Simulation summary

Crystal & Space group & Method & Energy of formation [eV per atom] \\
\hline
AgCuS₆ & C2/m & r2SCAN+rVV10 & -0.02 \\